First-principles data

compound & symmetry & system & functional & remark & result \\
\hline
Se1 Te1 Zr1 & C2/m & -0.8% strain applied along the [100] axis & rVV10 & - & D(E) averaged from about 0.2 eV below to about 0.2 eV above E$_F$ 0.157 states/eV per atom; strain energy 0.194 meV atom⁻¹; axial stress under uniaxial loading (tensile positive) -0.277 GPa \\
Mg5ZnO6 & P-3m1 & at 10 GPa & MN15-L & - & calculated bandgap 4.72 eV \\
MnRu4Ga3 & R-3m & - & GGA-PBEsol & not the ground state; without LO-TO splitting & highest phonon wavenumber at q = 0 (without LO–TO splitting) 245 cm^-1 \\
V2FeW & P4/mmm & - & HSE06 hybrid DFT & - & D(E) averaged from about 0.4 eV below to about 0.4 eV above E$_F$ 0.315 states/eV per atom; Γ-point frequency of the computational cell's topmost phonon branch 334.9 cm^-1 \\
Ba2 F6 Sr1 & Immm & - & MS0 & - & mean atomic volume 18.7 Å³ per atom \\
Cr4 Ta1 Ti1 & F$\bar{4}$3m & +1% (110) biaxial strain & r2SCAN meta-GGA & - & calculated bandgap 0.00 eV \\
GaAl3As4 & P3m1 & - & GGA-PBEsol & - & formation energy -0.40 eV/atom \\
F6 Hg1 Si1 & R$\bar{3}$ & - & HSE06 hybrid DFT & - & calculated min. direct gap 5.531 eV \\
FeB-type HfSi & - & - & HSE06 hybrid DFT & - & lowest zone-centre optic mode frequency (negative when imaginary) 110.7 cm^-1 \\
Ba1 Ca1 O6 Ra1 S1 & F$\bar{4}$3m & - & r2SCAN meta-GGA & doubtful & m$_h$* (harmonic average over directions) 2.303 m_e \\
Ag2 Cl4 Cs1 Tl1 & P2/m & - & DFT-LDA & doubtful: it relaxed to a cell whose proportions differ from the given one's by over 8% & conduction-band effective mass 0.54 m_e \\
C4 N4 Pb1 S4 Sr1 & C2 & - & GGA-PBEsol & - & mean atomic volume 18.4 Å³ per atom \\
As1 Au1 S1 & Cm & - & HSE06+D3(BJ) & doubtful & mean atomic volume 19.5 Å³ per atom \\
HgGa2Se2 & R-3m & - & DFT-LDA & - & calculated bandgap 0.90 eV \\
KInTe2 & I-4m2 & - & r2SCANh & - & calculated min. direct gap 1.714 eV \\
ZrSe2 & P21/m & - & GFN1-xTB (tight binding) & doubtful: it relaxed to a cell whose proportions differ from the given one's by over 8% & mean atomic volume 23.2 Å³ per atom \\
Ge4 Ta1 V1 & C2/m & - & r2SCAN meta-GGA & - & mean atomic volume 15.3 Å³ per atom \\
TaNi2B4 & Immm & - & HSE06 hybrid DFT & - & formation energy -0.46 eV/atom \\
Br2 I1 Rb1 & R$\bar{3}$m & - & GGA-PBEsol & - & mean atomic volume 36.5 Å³ per atom \\
Hf2 N4 V1 Zr1 & Pmmm & - & GGA-PBEsol & - & D(E) averaged from about 0.2 eV below to about 0.2 eV above E$_F$ 0.439 states/eV per atom; spin polarization near E$_F$ 18.49 %; largest single-site spin moment (m$_{max}$) 1.105 μ_B \\
Al1 Ca1 Ga2 Mg1 & F222 & - & r2SCAN meta-GGA & - & lattice parameter a 6.048 Å; lattice constant b 6.051 Å; unit-cell parameter c 11.39 Å; density ρ 3.679 g/cm³; average nearest-neighbor distance ⟨d$_{NN}$⟩ 2.711 Å; avg. distance from Mg to its 8 NNs 2.852 Å \\
Au2 Ba1 Se4 Si1 & I222 & - & PET-OMat-S (machine-learned potential) & - & mean atomic volume 28.6 Å³ per atom \\
ordered Sn$_{0.6}$Si$_{0.2}$Ge$_{0.2}$ & R3m & - & GGA-PBEsol & - & mean atomic volume 29.1 Å³ per atom \\
Sr2CaPbTe4 & P2/m & - & r2SCAN+rVV10 & - & calculated bandgap 2.43 eV \\